DFT results

Calculations on Y14N9S5 (R-3m) with r²SCAN yield a compression modulus of 136 GPa.
Calculations on Y2Ir3Ge5 (P4mm) with r²SCAN yield a compression modulus of 141 GPa.
Calculations on CuPt2RhO6 (C2/m) with r2SCAN+U yield a compression modulus of 95 GPa.
Calculations on LiLuZn2Te4 (R3m) with r2SCAN+rVV10 yield a compression modulus of 41 GPa.
With r²SCAN, we obtain for Sr2PtIn2As3 (P-6m2) a compression modulus of 61 GPa.
Calculations on MoTcN (P4/nmm) with GGA-PBEsol yield a compression modulus of 329 GPa.
Calculations on LaScGe (P4/nmm) with r²SCAN yield a compression modulus of 63 GPa.
Calculations on Bi2OF4 (P-1) with r2SCAN+rVV10 yield a compression modulus of 55 GPa.
Calculations on Ba4Ta6O19 (I23) with r²SCAN yield a compression modulus of 91 GPa.
Calculations on Ca2InGa2GeSi2O12F (P21/m) with r²SCAN yield a compression modulus of 115 GPa.
Calculations on Zn3In2F8 (C2/m) with r2SCAN+rVV10 yield a compression modulus of 23 GPa.
With r2SCAN+U, we obtain for Cs4Li3Fe2Cr3O16 (P3) a compression modulus of 33 GPa.